MnCoPdNi (Pmm2) by PBE -> net magnetic moment 1.6 μB/atom
AlO6Sb2Ti (Pmm2), at 5 GPa by PBE (remark: doubtful: it relaxed to a cell whose proportions differ from the given one's by over 8%) -> net magnetic moment 0.0 μB/atom
CoFeMnPt (Amm2) by PBEsol -> net magnetic moment 2.2 μB/atom
Co2TiWO8 (Amm2), on the lattice of Co2ZrWO8 by PBEsol -> net magnetic moment 0.7 μB/atom
CoFeO8W2 (P2) by PBE+U -> net magnetic moment 0.6 μB/atom
CoNiPt2 (Cmmm), +2% biaxial strain in the (010) plane by PBEsol -> net magnetic moment 0.9 μB/atom
MnO4PbSr (P212121) by r2SCAN -> net magnetic moment 0.4 μB/atom
NiPt (R-3m) by rVV10 -> net magnetic moment 0.5 μB/atom; vs experiment: NiPt (disordered, Fm-3m): saturation moment per atom = 0.25 μB (disordered, vibrating sample magnetometer)